Simulation summary

| formula | space group | system | method | remark | result |
|---|---|---|---|---|---|
| monoclinic Zn2GeSiN4 | P2_1 | ε_biax = +1% in the (001) plane, all other strains zero | DFT (LDA) | - | strain-induced change in total energy 3.080 meV atom⁻¹; ⟨σ∥⟩ (tension positive) 4.815 GPa |
| BiFe2Cl | - | two-dimensional structure | DFT-PBEsol | - | mean distance to the closest neighbouring atom 2.485 Å; separation of the outermost nuclei along the surface normal 3.795 Å; length of lattice vector a 3.434 Å; ⟨d⟩ from the Bi site to its 4 NNs 2.720 Å |
| W2MoS6 | P3m1 | +3% biaxial strain in the (0001) plane | rVV10 | - | strain-induced change in total energy 26.04 meV atom⁻¹; ⟨σ∥⟩ (tension positive) 7.194 GPa |
| monoclinic HgMgTe10 | C2/m | under 4 GPa | PET-OMAD-S (machine-learned potential) | - | volume 27.9 Å^3/atom |
| monoclinic Al5GaSb3As3 | Pm | +0.5% axial strain in the [001] direction | HSE06@PBE | - | theoretical minimum direct energy gap 1.177 eV |
| BiSb3SeTe5 | Cm | - | r2SCAN+D3(BJ) | doubtful: it includes the strain energy of another functional's geometry | formation energy per atom -0.14 eV atom⁻¹ |
| rhombohedral W3Al | R-3m | - | DFT-PBEsol | - | electronic density of states near the Fermi level (within about 0.2 eV) 0.651 states/eV per atom; average Fermi velocity 4.660 10⁵ m/s |
| rhombohedral FeMnBr6 | R3 | (0001)-plane biaxial strain: +3.6% | DFT-r2SCAN | - | theoretical band gap 0.00 eV |